1. orthorhombic RbGdCdSe₃ in Cmcm, (041) surface plane: r2SCAN+rVV10 surface energy 0.5 J/m²
2. olivine-type cadmium orthogermanate in Pnma, (201) surface plane: r2SCAN surface energy 1.0 J/m²